DFT results

With r2SCAN+rVV10, we obtain for tetragonal potassium manganese iodide K2MnI5 (space group I4mm) a largest spin moment on one atom of 4.084 μB. Calculations on a hexagonal tungsten molybdenum chromium nitride WMo2CrN4(11-20) slab (space group P-6m2) (5.6 Å thick film) with HSE03+SOC (remark: doubtful: it includes the strain energy of another functional's geometry) yield a surface energy of 2.4 J/m².